First-principles data

Formula, Symmetry, Case, measured, Functional, Remark, net spin moment [μB per atom]
Sr2ZrRuO6, "I4/m, tetragonal", -, -, HSE06, -, 0.20
PdCrSe4, "P2/m, monoclinic", -, -, HSE06, -, 0.45
Mn2Pd3Au3, Pmmm, -, -, SOGGA11, -, 1.15
BaSrCrSnO6, "F-43m, cubic", biaxially strained by +1.5% in the (001) plane, -, PBEsol, -, 0.20
NaRuBiSbO6, "R3, rhombohedral", biaxially strained by -1.2% in the (0001) plane, -, r2SCAN, -, 0.10
RbLi2CrO4, "I-42m, tetragonal", FM spin arrangement, -, PBEsol, -, 0.12
FeNiP, "P-62m, hexagonal", using the FeNiAs cell parameters, -, PBEsol, -, 0.47
TiInF6, "R-3m, rhombohedral", -, -, HISS, -, 0.12
Ni3Fe, "P63/mmc, hexagonal", -, "Fe0.25Ni0.75 (Pm-3m): saturation moment per atom 1.22 μB (single crystal, 300 K, atomically ordered, volume magnetization)", LDA, -, 1.10
MgMnTeO6, P312, at 2 GPa, -, mTASK, not the ground state, 0.33
ScMnGe, "Pnma, orthorhombic", -, -, HISS, not the ground state, 1.32
Mn2Fe3Co2Ni3, "P4/mmm, tetragonal", -, -, HSE06, -, 2.19
NdZnAl, "P-62m, hexagonal", -, -, r2SCAN, -, 1.25
Mn3Pt, "Pm-3n, cubic", -, -, LAK, -, 2.99
FeNi5, "P-62m, hexagonal", -, -, PBEsol, -, 0.95
VSn2Pt2S10, P-3m1, -, -, PBE0, -, 0.07
Cr13CoIr2, "P4/mmm, tetragonal", -, -, PBEsol, doubtful, 0.40
Mn5Ga2Ge, "I-4m2, tetragonal", -, -, r2SCAN, not the ground state, 0.00
Cs2KVBr6, "Fm-3m, cubic", -, -, PBEsol, -, 0.20
VIrSi, P-62m, -, -, OFR2, -, 0.53
La4CoPdN4, "Cmmm, orthorhombic", -, -, HSE03, -, 0.19
CuMnO2, "P-1, triclinic", "ε = +2% along [100], all other strain components zero", -, mBJ, -, 0.00
MnRuBr6, C2/m, on the lattice of CuRuBr6, -, vdW-DF2, -, 0.73
ordered VSe1.5Te0.5, "R3m, rhombohedral", -, -, optB88-vdW, -, 0.30
Li2NiBr5, "Cm, monoclinic", biaxially strained by -1.6% in the (010) plane, -, HSE06, -, 0.00
MgLa2Co2, "Cmmm, orthorhombic", +1.2% strain applied along the [001] axis, -, r2SCAN, -, 0.39
VCo2Pt, "P4/mmm, tetragonal", -, -, r2SCAN, doubtful, 0.21
MnFe3Pd3Ni, Pmm2, -, -, r2SCAN, -, 1.87
Hf2VAl, "P4/mmm, tetragonal", -, -, PBEsol+SOC, -, 0.23
NbVF6, "I4/mmm, tetragonal", biaxially strained by +2% in the (110) plane, -, r2SCAN, -, 0.00
CoRuF6, P312, -, -, PBEsol, -, 0.62
CrCd3, "Pm-3m, cubic", -, -, LAK, not the ground state, 1.00